Simulation summary

r2SCAN+rVV10 + harmonic transition-state theory on rescaled rev-vdW-DF2 geometries and vibrations predicts that outward N diffusion at Rh(111) (1.8 N atoms/nm², from its most stable site up to 2.15 Å deep to that on the surface) (remark: the slab may have a lower magnetic state) has a decimal logarithm of the rate constant k in reciprocal seconds at 200 °C of 11.9, a decimal logarithm of the rate constant k in reciprocal seconds at 300 °C of 12.1 and a decimal logarithm of the rate constant k in reciprocal seconds at 400 °C of 12.3.
RPBE + harmonic transition-state theory on rescaled rev-vdW-DF2 geometries and vibrations gives B migration toward the Al-terminated (100) face of RuAl from below (1.4 B atoms/nm², from its most stable site 2.15 to 4.3 Å deep to that up to 2.15 Å deep) (remark: not checked against measurements) a decimal logarithm of the rate constant k in reciprocal seconds at 200 °C of 2.1, a decimal logarithm of the rate constant k in reciprocal seconds at 300 °C of 4.1 and a decimal logarithm of the rate constant k in reciprocal seconds at 400 °C of 5.4.